Calculated properties

According to HSE, a Si dangling bond (backed by two O and one Si) near the interface of SiO2 on Si0.75Ge0.25(110) strained to Si (1.4 Å into the amorphous SiO2 from interface 1, total charge 0, reaction: Si-H + NH3 → Si-NH2 + H2) (remark: one path at one site in one model; an end point may not be fully relaxed; more than one step, with one saddle converged; the path dips below its start; not checked against measurements) has a forward barrier of 0.78 eV. At the r²SCAN level, near-interfacial V_O in an amorphous La₂O₃/SiO₂ bilayer, both layers amorphous (1.2 Å into the amorphous SiO2 from interface 1, total charge +1, reaction: Si-H-Si → Si-Si + H on a nearby anion) (remark: one path at one site in one model; an end point may not be fully relaxed; not checked against measurements) shows a forward barrier of 1.99 eV. At the r²SCAN level, V_N near the interfaces of Si₃N₄ on polar-terminated Al₀.₂₅Ga₀.₇₅N (1.8 Å into the amorphous Si3N4 from interface 2, the N face, (000-1), of Al0.25Ga0.75N against Si3N4, total charge +2, reaction: H in the N vacancy → the vacancy + H on a nearby anion) (remark: one path at one site in one model; not checked against measurements) shows a forward barrier of 3.06 eV, a reverse barrier of 1.21 eV and a reaction energy (final less initial state) of 1.86 eV. At the HISS level, the •Si≡Si_2O defect in the near-interface region of HfO₂/SiO₂ on (001)-oriented Si (structural model 2) (0.5 Å into the Si from interface 4, the lower (001) face of Si against SiO2, total charge 0, reaction: Si-H → H in one of that atom's back bonds) (remark: one path at one site in one model; the same calculation in HSE06 missed its lab check) shows a forward barrier of 2.26 eV, a reverse barrier of 0.16 eV and a reaction energy (final less initial state) of 2.10 eV. According to r2SCAN+rVV10, a Si dangling bond back-bonded to three Si atoms near the Al₂O₃/Si(001) interface (0.5 Å into the Si from interface 2, the lower (001) face of Si against Al2O3, total charge 0, reaction: Si-H + HF → Si-F + H2) (remark: one path at one site in one model; not checked against measurements) has a forward barrier of 1.29 eV, a reverse barrier of 1.81 eV and a reaction energy (final less initial state) of -0.52 eV. According to r2SCAN+rVV10, near-interfacial V_O in an amorphous Hf₀.₅Zr₀.₅O₂/SiO₂ bilayer, both layers amorphous (0.3 Å into the amorphous Hf0.5Zr0.5O2 from interface 1, total charge 0, reaction: the O vacancy + H2 → 2 H on its cations) (remark: one path at one site in one model; the H2 is bound to the site; the reactants have a lower arrangement; not checked against measurements) has a forward barrier of 0.11 eV and a reaction energy (final less initial state) of -1.14 eV. According to HSE, a gallium dangling bond back-bonded to three arsenic atoms near the interface of HfO₂ with the (110) surface of GaAs (1.0 Å into the GaAs from interface 1, the upper (110) face of GaAs against HfO2, total charge 0, reaction: Ga-H → bare Ga + H in a nearby bond) (remark: one path at one site in one model; the bonds that change differ from those named; not checked against measurements) has a forward barrier of 1.80 eV, a reverse barrier of 0.63 eV and a reaction energy (final less initial state) of 1.17 eV. According to r²SCAN, an O vacancy near the interface of SiO₂ on 4H-SiC, polar (0001)/(000-1) faces (3.1 Å into the amorphous SiO2 from interface 1, the Si face, (0001), of 4H-SiC against SiO2, total charge 0, reaction: Si-Si + a free H atom → Si• + H-Si, or a bridge of H) (remark: one path at one site in one model; the reactants have a lower arrangement; not checked against measurements) has a forward barrier of 0.70 eV and a reaction energy (final less initial state) of -1.25 eV. According to r²SCAN, a regular O atom near the interface of amorphous SiO2 on β-Ga2O3(-201) (1.4 Å into the amorphous SiO2 from interface 1, total charge +1, reaction: among the atoms of O-H, a step that breaks Ga-O and O-H and forms O-H) (remark: one path at one site in one model; a more direct path may be much lower; not checked against measurements) has a forward barrier of 0.67 eV. At the RPBE level, an As dangling bond (backed by two Ga) near the interface of Al2O3 on As-terminated GaAs(001) (0.7 Å into the GaAs from interface 1, the upper As-terminated (001) face of GaAs against Al2O3, total charge 0, reaction: among the atoms of As-H + HF, a step that breaks As-H and F-H and forms As-As and H-H) (remark: one path at one site in one model; a more direct path may be much lower; the start was held apart, and is no minimum; a doubtful saddle; no saddle lies above both ends; not checked against measurements) shows a forward barrier of 0.00 eV. According to r²SCAN, V_O near the interfaces of SiO₂ on polar-terminated GaN (6.1 Å into the amorphous SiO2 from interface 1, the Ga face, (0001), of GaN against SiO2, total charge 0, reaction: Si-Si + a free H atom → Si• + H-Si, or a bridge of H) (remark: one path at one site in one model; the start was held apart, and is no minimum; a doubtful saddle; no saddle lies above both ends; not checked against measurements) has a forward barrier of 0.00 eV. At the RPBE level, an O vacancy near the a-HfO₂/monolayer-WS₂ interface (3.2 Å into the amorphous HfO2 from interface 1, total charge 0, reaction: among the atoms of the O vacancy + H2, a step that breaks Hf-H and forms Hf-H) (remark: one path at one site in one model; a more direct path may be much lower; the start was held apart, and is no minimum; a doubtful saddle; no saddle lies above both ends; not checked against measurements) shows a forward barrier of 0.00 eV. At the r²SCAN level, an N dangling bond (backed by three Ga) near the interface of Al₂SiO₅ on GaN(0001) (1.1 Å into the GaN from interface 2, the N face, (000-1), of GaN against Al2SiO5, total charge 0, reaction: N-H + H′2 → N-H′ + HH′) (remark: one path at one site in one model; not checked against measurements) shows a forward barrier of 1.53 eV, a reverse barrier of 1.53 eV and a reaction energy (final less initial state) of 0.00 eV. At the RPBE level, a Ga dangling bond back-bonded to three N atoms near the interface of SiO₂ on the polar faces of Al₀.₂₅Ga₀.₇₅N (0.6 Å into the Al0.25Ga0.75N from interface 1, the metal face, (0001), of Al0.25Ga0.75N against SiO2, total charge 0, reaction: among the atoms of Ga• + H2S, a step that breaks Ga-O and S-H and forms Al-S, Ga-O and O-H) (remark: one path at one site in one model; a more direct path may be much lower; not checked against measurements) shows a forward barrier of 0.88 eV and a reverse barrier of 1.21 eV. At the RPBE level, a Ge dangling bond backed by two Si and one Ge near the interface of SiO₂ on relaxed Si₀.₂₅Ge₀.₇₅(001) (1.4 Å into the Si0.25Ge0.75 from interface 1, total charge 0, reaction: Ge• + HCl → Ge-Cl + H) (remark: one path at one site in one model; the released atom ends up bonded, not free; not checked against measurements) shows a forward barrier of 0.67 eV, a reverse barrier of 0.94 eV and a reaction energy (final less initial state) of -0.28 eV. According to RPBE, oxygen vacancy near the interface of silicon (001) with HfO₂ (1.1 Å into the amorphous HfO2 from interface 1, the upper (001) face of Si against HfO2, total charge 0, reaction: the O vacancy + H2 → 2 H on its cations) (remark: one path at one site in one model; the bonds that change differ from those named; more than one step, with one saddle converged; the reactants have a lower arrangement; not checked against measurements) has a forward barrier of 0.57 eV.